Computed values

r²SCAN predicts that La2Pt3SnGe4 (P-4m2, #115) has an avg. Im ε_inter for λ from 800 to 2500 nm of 29.
r²SCAN gives Ba3Pt3Zn2 (Cmcm, #63) an avg. Im ε_inter for λ from 800 to 2500 nm of 26.